Calculated properties

Within ωB97M-V//ωB97X-D3(BJ), the gas-phase dissociation Hf(iPr)(NMe2)3⁻ → Hf(iPr)(NMe2)2 + NMe2⁻ (remark: not checked against measurements; the ion is at best metastable) is found to have a dissociation energy at 0 K of 3.17 eV.
Within ωB97M-V//ωB97X-D3(BJ), the gas-phase dissociation RhCp(CO)(thf)⁺ → Rh(CO)(thf)⁺ + Cp (thf: tetrahydrofuran) (remark: not checked against measurements; a ground state's spin is unsure) is found to have a dissociation energy at 0 K of 3.46 eV.
the gas-phase dissociation YCp2(SiH3)⁻ → YCp2⁻ + SiH3 was studied in ωB97M-V//ωB97X-D3(BJ) (remark: not checked against measurements; spin-contaminated), where its dissociation energy at 0 K equals 3.12 eV.
the gas-phase dissociation CoH(iPr-amd)⁺ → Co(iPr-amd)⁺ + H (iPr-amd: N,N'-diisopropylacetamidinato) was studied in ωB97M-V//ωB97X-D3(BJ) (remark: not checked against measurements; a ground state's spin is unsure), where its dissociation energy at 0 K equals 1.63 eV.
Within ωB97M-V//ωB97X-D3(BJ), the gas-phase dissociation Zr(SiMe3)(OMe)3⁻ → Zr(SiMe3)(OMe)2 + OCH3⁻ (remark: not checked against measurements; the ion is at best metastable; a dipole-bound anion wouldn't show in this basis) is found to have a dissociation energy at 0 K of 3.66 eV.
the gas-phase dissociation Cu(allyl)⁻ → Cu + allyl⁻ was studied in ωB97M-V//ωB97X-D3(BJ) (remark: not checked against measurements), where its dissociation energy at 0 K equals 1.89 eV.
the gas-phase dissociation CoCp(CO)(N2)⁻ (in loosely held pieces) → CoCp(CO)⁻ + N2 was studied in ωB97M-V//ωB97X-D3(BJ) (remark: not checked against measurements; the double hybrid and the other functionals disagree; spin-contaminated), where its dissociation energy at 0 K equals 0.06 eV.